At the DFT (LDA) level, polar o-HfO2 with 6.25% of the cations replaced by Ti (epitaxially strained to the (001) plane of the polar phase at -2% biaxial strain, in its own lowest-energy orientation, single Hf30Ti2O64 SQS) (remark: not checked against measurements) shows a ΔE relative to the polar Pca2_1 film of -22.8 meV per formula unit.
According to HSE06 on r2SCAN+rVV10 geometries, antipolar ZrO2, orthorhombic, SG 61 (Pbca) (in-plane cell vectors of the polar phase's (001) plane scaled by -3% biaxial strain, own orientation of lowest energy) (remark: not checked against measurements) has a ΔE relative to the polar Pca2_1 film of -77.5 meV per formula unit.
At the DFT-PBEsol level, antipolar orthorhombic (Pbca) Hf0.5Zr0.5O2 with Ca on 3.12% of the cation sites and compensating vacancies on 1.56% of the O sites (clamped to the polar phase's (111) plane at -2% biaxial strain, in its own lowest orientation, one quasi-random Zr16Hf15CaO63 cell) (remark: not checked against measurements) shows a ΔE relative to the polar Pca2_1 film of -18.4 meV per formula unit.
At the DFT-r2SCAN level, antipolar HfO2, orthorhombic, SG 61 (Pbca) (in-plane cell vectors of the polar phase's (001) plane scaled by 0% biaxial strain, own orientation of lowest energy) (remark: not checked against measurements) shows a ΔE relative to the polar Pca2_1 film of -14.4 meV per formula unit.